Relaxed structures from a DFT study of Bi on Al's site in InAlP2 (P-4m2)

They can include metastable forms and reference structures, such as a clean host or a free molecule. Learned potentials proposed many of the starting structures, and made any amorphous part.

A periodic cell (Al11BiIn12P24), relaxed in HSE06:
48
Lattice="-4.0164 -8.0328 -5.6938 4.0164 -8.0328 5.6938 -8.0328 4.0164 5.6938" pbc="T T T"
Al -6.119 -6.045 -2.872
P -2.042 -12.073 -1.579
P -6.005 -4.049 -1.585
P -6.026 -8.025 -1.538
P -1.999 -8.283 -1.361
P -2.005 -3.756 -1.362
In -8.002 -4.058 -0.05
In -8.03 -8.027 0.009
In -4.059 -8.057 0.059
In -4.066 -3.975 0.055
P -0.283 -14.073 1.357
P -7.73 -2.003 1.362
P 0.007 -6.014 1.534
P -4.043 -10.072 1.58
P 0 -10.084 1.561
P -8.017 -6.017 1.556
P -4.009 -6.015 1.552
P -3.956 -1.969 1.583
P 0.042 -1.966 1.582
Al -2.017 -10.055 2.841
Al 1.983 -9.99 2.845
Al -1.987 -6.009 2.831
Bi -10.036 -2.004 2.834
Al -6.042 -10.056 2.863
Al -10.02 -6.073 2.853
Al -6.011 -6.022 2.854
Al -5.934 -1.989 2.867
Al -1.96 -1.997 2.862
P -6.026 -8.037 4.145
P -1.983 -8.021 4.093
P 1.968 -8.008 4.109
P -6.015 -4.01 4.146
P -2.003 -4.012 4.14
P -6.04 -12.058 4.156
P -6.027 0.013 4.158
In 3.966 -8.082 5.636
In -8.072 -8.007 5.635
In -3.976 -7.989 5.636
In -0.011 -8.03 5.691
In -4.007 -4.015 5.694
In -0.005 -4.024 5.698
In -7.977 -4.045 5.751
In -7.987 0.044 5.755
P -4.053 -6.025 7.238
P -0.087 -6.029 7.239
P -4.017 -2.008 7.241
Al -2.061 -6.024 8.542
Al -6.026 -2.007 8.531

A periodic cell (Al11BiIn12P24, charge -1, net moment 1 μB), relaxed in HSE06:
48
Lattice="-4.0164 -8.0328 -5.6938 4.0164 -8.0328 5.6938 -8.0328 4.0164 5.6938" pbc="T T T"
Al -6.159 -6.044 -2.863
P -2.04 -12.093 -1.578
P -6.014 -4.043 -1.582
P -6.017 -8.032 -1.538
P -2.001 -8.321 -1.408
P -2.015 -3.719 -1.405
In -0.045 -12.041 -0.037
In -4.032 -8.06 0.037
In -8.02 -8.028 0.007
In -7.998 -4.04 -0.021
In -4.053 -3.973 0.034
In 0.018 -3.967 0.034
P -0.332 -14.069 1.4
P -7.684 -2.001 1.403
P -3.999 -6.018 1.538
P 0.005 -6.02 1.502
P -4.053 -10.068 1.58
P -0.013 -10.08 1.554
P -7.998 -6.025 1.558
P -3.924 -1.974 1.581
P 0.06 -1.97 1.572
Al -2.023 -10.051 2.842
Al 1.969 -9.962 2.838
Al -10.007 -6.104 2.847
Al -1.979 -6.011 2.82
Al 1.995 -6.025 2.829
Bi -10.039 -1.997 2.824
Al -6.049 -10.058 2.872
Al -5.996 -6.03 2.859
Al -5.894 -1.986 2.873
Al -1.934 -1.999 2.855
P -1.987 -8.015 4.098
P 1.961 -7.989 4.11
P -6.006 -4.012 4.146
P -1.993 -4.015 4.136
P -6.044 -12.049 4.185
P -6.023 -8.044 4.163
P -6.025 0.015 4.169
In 3.951 -8.059 5.659
In -3.974 -8.003 5.665
In -0.012 -8.028 5.697
In -7.999 -4.055 5.719
In -3.998 -4.019 5.69
In 0.001 -4.026 5.701
P -4.061 -6.018 7.241
P -0.125 -6.026 7.246
P -4.02 -2.011 7.235
Al -2.082 -6.016 8.561

A periodic cell (Al11BiIn12P24, charge -2), relaxed in HSE06:
48
Lattice="-4.0164 -8.0328 -5.6938 4.0164 -8.0328 5.6938 -8.0328 4.0164 5.6938" pbc="T T T"
Al -6.167 -6.081 -2.869
Al -1.964 -10.072 -2.756
P -1.999 -12.086 -1.557
P -1.983 -8.098 -1.615
P -6.021 -4.053 -1.609
P -6.011 -8.043 -1.517
P -2.033 -3.532 -1.215
In -3.918 -8.076 -0.06
In -0.062 -8.088 -0.057
In -3.989 -12.06 -0.005
In -8.02 -8.041 0.011
In -7.992 -4.076 -0.018
In -4.113 -3.982 0.078
In 0.042 -3.98 0.085
P -0.383 -14.128 1.367
P -7.633 -2.057 1.383
P -0.046 -10.051 1.535
P -4.05 -10.049 1.547
P -3.987 -6.061 1.522
P 0.015 -6.061 1.49
P -8.017 -6.049 1.563
P -3.928 -1.959 1.598
P 0.093 -1.973 1.597
Bi -10.055 -1.352 2.541
Al -2.037 -10.028 2.835
Al 1.95 -9.998 2.802
Al -5.993 -6.032 2.829
Al -1.967 -6.029 2.809
Al 1.99 -6.005 2.842
Al -6.047 -10.058 2.851
Al -5.89 -2.017 2.89
Al -1.92 -1.996 2.85
P -6.025 -8.042 4.115
P -2.022 -8.013 4.118
P 1.958 -7.996 4.065
P -1.982 -4.025 4.128
P -6.038 -12.048 4.185
P -6.002 -4.037 4.165
P -6.034 0.006 4.17
In 3.931 -8.103 5.642
In -8.008 -8.056 5.711
In -4.045 -8.05 5.707
In -0.008 -8.034 5.669
In -3.983 -4.034 5.693
P -4.053 -6.032 7.242
P -0.131 -6.032 7.235
P -4.028 -2.022 7.233
Al -2.08 -6.013 8.561

A periodic cell (Al11BiIn12P24, charge +2), relaxed in DD-RSH-CAM with forces of up to 0.10 eV/Å left:
48
Lattice="-4.0164 -8.0328 -5.6938 4.0164 -8.0328 5.6938 -8.0328 4.0164 5.6938" pbc="T T T"
Al -6.093 -6.034 -2.815
P -2.037 -12.051 -1.563
P -6.024 -8.035 -1.555
P -6.004 -4.017 -1.571
P -2.002 -8.17 -1.422
P -2.004 -3.874 -1.421
In -8.034 -4.094 -0.064
In -8.026 -8.043 0.009
In -4.093 -8.035 0.067
In -4.088 -4.018 0.071
P -0.158 -14.057 1.413
P -7.876 -2.006 1.421
P -4.024 -10.06 1.564
P -0.01 -10.056 1.562
P -8.028 -6.024 1.552
P -4.016 -6.024 1.578
P 0.003 -6.018 1.582
P -4.005 -1.988 1.561
P -0.002 -1.986 1.564
Al -6.033 -10.045 2.836
Al -2.022 -10.033 2.845
Al -10.035 -6.077 2.808
Bi -10.043 -2.006 2.838
Al -6.028 -6.02 2.851
Al -2.005 -6.014 2.861
Al -5.96 -2.006 2.902
Al -2.007 -2.014 2.862
P -6.025 -12.054 4.113
P -6.029 -8.035 4.117
P -1.99 -8.03 4.122
P 1.983 -8.028 4.131
P -6.02 -4.019 4.144
P -2.012 -4.013 4.14
P -6.018 0.008 4.141
In -8.041 -7.955 5.621
In -4.011 -7.953 5.622
In -0.009 -8.028 5.697
In -4.005 -4.007 5.699
In -0.017 -4.016 5.695
In -7.948 -4.002 5.763
In -7.946 -0.002 5.759
P -4.022 -6.026 7.243
P -0.015 -6.025 7.236
P -4.02 -2.009 7.249
Al -6.026 -5.97 8.502
Al -2.015 -6.031 8.528
Al -6.011 -2.006 8.545
In -4.019 -4.091 11.312

A periodic cell (Al11BiIn12P24, charge +1, net moment 1 μB), relaxed in DD-RSH-CAM:
48
Lattice="-4.0164 -8.0328 -5.6938 4.0164 -8.0328 5.6938 -8.0328 4.0164 5.6938" pbc="T T T"
Al -6.111 -6.042 -2.843
P -2.045 -12.067 -1.572
P -6.024 -8.031 -1.55
P -5.996 -4.033 -1.588
P -2.002 -8.252 -1.384
P -2.005 -3.792 -1.384
In -8.012 -4.079 -0.065
In -8.027 -8.036 0.008
In -4.078 -8.047 0.068
In -4.079 -4.001 0.066
P -0.239 -14.06 1.373
P -7.785 -2.005 1.383
P -4.034 -10.066 1.581
P -0.008 -10.072 1.569
P -8.023 -6.021 1.553
P -4.013 -6.022 1.573
P 0.007 -6.016 1.566
P -3.979 -1.981 1.577
P 0.018 -1.97 1.582
Al -6.039 -10.05 2.849
Al -2.02 -10.042 2.845
Al -10.025 -6.083 2.828
Al -1.996 -6.013 2.844
Bi -10.04 -2.006 2.837
Al -6.023 -6.019 2.851
Al -5.944 -1.998 2.892
Al -1.984 -2.009 2.866
P -6.03 -12.058 4.126
P -6.027 -8.035 4.121
P -1.98 -8.024 4.104
P 1.973 -8.015 4.119
P -6.021 -4.016 4.143
P -2.006 -4.017 4.136
P -6.024 0.013 4.148
In -8.055 -7.973 5.621
In -3.994 -7.966 5.625
In -0.008 -8.033 5.698
In -4.005 -4.01 5.693
In -0.013 -4.016 5.699
In -7.963 -4.025 5.762
In -7.965 0.025 5.763
P -4.038 -6.022 7.241
P -0.055 -6.026 7.238
P -4.018 -2.009 7.247
Al -6.038 -5.965 8.517
Al -2.04 -6.03 8.533
Al -6.016 -2.007 8.538
In -4.039 -4.08 11.317

A periodic cell (Al11BiIn12P24), relaxed in DD-RSH-CAM:
48
Lattice="-4.0164 -8.0328 -5.6938 4.0164 -8.0328 5.6938 -8.0328 4.0164 5.6938" pbc="T T T"
Al -6.134 -6.048 -2.874
P -2.046 -12.076 -1.582
P -5.995 -4.048 -1.603
P -6.02 -8.025 -1.547
P -2.004 -8.291 -1.365
P -2.01 -3.745 -1.365
In -7.993 -4.066 -0.059
In -8.028 -8.03 0.006
In -4.062 -8.057 0.066
In -4.072 -3.974 0.058
In 0.043 -3.968 0.071
P -0.29 -14.072 1.365
P -7.715 -2.005 1.362
P 0.012 -6.02 1.54
P -4.048 -10.073 1.59
P -0.002 -10.094 1.574
P -8.014 -6.019 1.558
P -4.009 -6.014 1.563
P -3.948 -1.969 1.591
P 0.047 -1.957 1.595
Al -2.02 -10.051 2.84
Al 1.982 -9.982 2.844
Al -1.983 -6.008 2.826
Bi -10.033 -2.004 2.832
Al -6.046 -10.057 2.866
Al -10.012 -6.08 2.852
Al -6.012 -6.019 2.854
Al -5.924 -1.986 2.874
Al -1.953 -2 2.865
P -6.037 -12.06 4.148
P -6.025 -8.034 4.134
P -1.977 -8.018 4.083
P 1.962 -8.002 4.106
P -6.021 -4.008 4.142
P -2.002 -4.016 4.133
P -6.034 0.014 4.158
In 3.964 -8.085 5.631
In -8.072 -8.002 5.631
In -3.973 -7.983 5.633
In -0.013 -8.034 5.693
In -4.006 -4.013 5.69
In -0.006 -4.019 5.698
In -7.978 -4.058 5.758
P -4.056 -6.021 7.242
P -0.1 -6.028 7.237
P -4.017 -2.008 7.245
Al -2.067 -6.026 8.544
Al -6.023 -2.006 8.531

A periodic cell (Al11BiIn12P24, charge -1, net moment 1 μB), relaxed in DD-RSH-CAM:
48
Lattice="-4.0164 -8.0328 -5.6938 4.0164 -8.0328 5.6938 -8.0328 4.0164 5.6938" pbc="T T T"
Al -6.161 -6.045 -2.863
P -2.04 -12.094 -1.584
P -6.014 -4.043 -1.59
P -6.017 -8.031 -1.545
P -2.002 -8.321 -1.41
P -2.017 -3.72 -1.408
In -0.044 -12.038 -0.039
In -4.036 -8.06 0.039
In -8.019 -8.027 0.007
In -7.998 -4.043 -0.022
In -4.057 -3.973 0.036
In 0.02 -3.967 0.035
P -0.333 -14.069 1.402
P -7.682 -2.001 1.405
P -3.998 -6.018 1.544
P 0.005 -6.02 1.508
P -4.053 -10.068 1.586
P -0.013 -10.081 1.561
P -7.998 -6.026 1.564
P -3.923 -1.974 1.587
P 0.061 -1.969 1.579
Al -2.024 -10.051 2.842
Al 1.968 -9.961 2.839
Al -10.006 -6.105 2.847
Al -1.979 -6.011 2.82
Al 1.996 -6.024 2.828
Bi -10.039 -1.998 2.824
Al -6.049 -10.058 2.872
Al -5.995 -6.03 2.86
Al -5.892 -1.985 2.874
Al -1.933 -1.999 2.856
P -1.986 -8.015 4.092
P 1.961 -7.989 4.105
P -6.006 -4.012 4.139
P -1.992 -4.015 4.131
P -6.043 -12.049 4.179
P -6.022 -8.044 4.156
P -6.025 0.015 4.163
In 3.951 -8.063 5.657
In -3.973 -8 5.663
In -0.012 -8.029 5.697
In -7.995 -4.056 5.72
In -3.997 -4.019 5.69
In 0.002 -4.025 5.701
P -4.063 -6.017 7.248
P -4.021 -2.011 7.24
P -0.127 -6.026 7.25
Al -2.083 -6.016 8.561

A periodic cell (Al11BiIn12P24, charge -2), relaxed in DD-RSH-CAM:
48
Lattice="-4.0164 -8.0328 -5.6938 4.0164 -8.0328 5.6938 -8.0328 4.0164 5.6938" pbc="T T T"
Al -6.172 -6.082 -2.868
Al -1.962 -10.072 -2.754
P -1.995 -12.085 -1.559
P -1.983 -8.088 -1.63
P -6.022 -4.054 -1.619
P -6.01 -8.043 -1.521
P -2.035 -3.526 -1.217
In -3.916 -8.075 -0.062
In -0.064 -8.087 -0.06
In -3.988 -12.059 -0.005
In -8.021 -8.041 0.011
In -7.991 -4.079 -0.019
In -4.119 -3.982 0.079
In 0.045 -3.98 0.086
P -0.386 -14.13 1.373
P -7.629 -2.059 1.389
P -0.048 -10.05 1.539
P -3.985 -6.063 1.527
P 0.015 -6.064 1.494
P -4.051 -10.047 1.551
P -8.018 -6.049 1.569
P -3.924 -1.96 1.603
P 0.095 -1.973 1.604
Bi -10.055 -1.368 2.554
Al -6.048 -10.058 2.85
Al -2.039 -10.027 2.835
Al 1.948 -9.993 2.801
Al -5.992 -6.031 2.828
Al -1.966 -6.029 2.81
Al 1.99 -6.003 2.842
Al -5.885 -2.017 2.892
Al -1.917 -1.995 2.852
P -6.024 -8.041 4.106
P -2.024 -8.012 4.115
P 1.957 -7.993 4.059
P -1.981 -4.025 4.122
P -6.038 -12.046 4.18
P -6.001 -4.038 4.16
P -6.034 0.006 4.163
In 3.93 -8.107 5.641
In -8.004 -8.056 5.711
In -4.047 -8.05 5.706
In -0.007 -8.035 5.67
In -3.982 -4.035 5.693
P -4.055 -6.034 7.248
P -0.136 -6.032 7.24
P -4.029 -2.023 7.238
Al -2.082 -6.011 8.563
